Computed values

Crystal, Space group, System, Functional, Remark, Result
monoclinic hafnia, "P2_1/c, no. 14", "strontium-on-hafnium substitution neighboring a tantalum-on-hafnium substitution, lowest-energy configuration for each charge state", DFT-r2SCAN, the supercell may bias an open shell's anisotropy; not checked against measurements, "strain derivative of the formation energy in charge state 0 under tensile biaxial strain in the (001) plane -167 meV/%; formation energy change per unit tensile strain under [100] uniaxial stress, defect charge 0 -31 meV/%"
corundum (aluminum oxide), -, "magnesium-on-aluminum substitution neighboring a magnesium-on-aluminum substitution, lowest-energy configuration for each charge state", DFT-HSE06, the supercell may bias an open shell's anisotropy; not checked against measurements, "slope of defect formation energy vs. (001) biaxial tensile strain, charge state -1, Fermi level at VBM -337 meV/%; dE_f/dε for uniaxial stress ∥ [100] (ε > 0 in tension, q = -1, E_F = E_VBM, min. over orientations) -134 meV/%; max. dE_f/dε over orientations (uniaxial stress ∥ [100], tensile ε > 0, q = -1, E_F = E_VBM) -101 meV/%"
cassiterite (tin dioxide), -, "rhodium-on-tin substitution, lowest-energy configuration for each charge state", DFT-r2SCAN, the supercell may bias an open shell's anisotropy; not checked against measurements, "slope of defect formation energy vs. (001) biaxial tensile strain, charge state +1, Fermi level at VBM 99 meV/%; strain coefficient of the formation energy for uniaxial stress along [100], tension positive, charge state q = +1, E_F = VBM 20 meV/%"
β-gallium(III) oxide, -, "silicon-on-gallium substitution neighboring a zinc-on-gallium substitution, lowest-energy configuration for each charge state", DFT-HSE06, the supercell may bias an open shell's anisotropy; not checked against measurements, "slope of defect formation energy vs. (001) biaxial tensile strain, charge state +1, Fermi level at VBM -44 meV/%; strain coefficient of the formation energy for uniaxial stress along [100], tension positive, charge state q = +1, E_F = VBM -38 meV/%"